When isolated Cu atom on suspended pristine single-layer h-BN is calculated with r2SCAN+rVV10 (remark: this method missed its lab check), the E$_{ads}$ at the most favorable site, referenced to the isolated atom, positive for binding is 0.58 eV, the ΔE$_{TS}$ for atom permeation, referenced to the gas-phase atom is 5.89 eV, the energy change on moving one Cu atom from the bulk to its most stable site is 3.56 eV and the formation energy of the pass-through transition state, referenced to bulk Cu is 10.02 eV.
We ran PBE0-D3(BJ)//ωB97X-D3(BJ) on the electron-induced heterolytic cleavage LaCl$_2$(NCO) → LaCl(NCO)⁺ + Cl⁻ in the gas phase (remark: not checked against measurements) and found that its thermochemical threshold at 0 K is 7.53 eV.
We ran LAK on r2SCAN geometries on InGaZnO4 (R3m) with W on 25% of the Zn sites (3.1×10²¹ cm⁻³) (crystal with Ga and Zn in separate layers, periodic array of neutral dopants, at the undoped r2SCAN lattice, site symmetry m, no spin-orbit coupling) (remark: not checked against measurements; another form is close in energy, and other methods may prefer it; its carriers are neither clearly free nor bound; the valence band edge is ill-defined) and found that its mean energy of the minority-spin W d level in the conduction band (above the valence band edge) is 5.37 eV, its bottom of the minority-spin W d level in the conduction band (above the valence band edge) is 4.75 eV, its top of the minority-spin W d level in the conduction band (above the valence band edge) is 6.05 eV, its filling of the minority-spin CB level with W d character is 0.0 % and its share on W of the minority-spin W d level in the conduction band is 55 %.
We ran HSE06 ΔSCF on a Si atom (bonded to 1 H at 1.59 Å, 2 Si at 2.33 to 2.34 Å and 1 Ge at 2.37 Å; bonded to the added H; 8.8 Å into the Si0.75Ge0.25 from the interface) at interstitial H (charge +1; 7.8 Å into the Si0.75Ge0.25 from the interface) in a stack of SiO$_2$/strained-Si$_{0.75}$Ge$_{0.25}$(110) (in-plane lattice constant of Si) (remark: atoms' shifts narrowly missed their lab check; one small model of the interface; the frozen core made Si's shifts 12% too large in test molecules) and found that its Si 2p core-level shift (CLS) referenced to the same atom in the defect-free cell is 1.08 eV.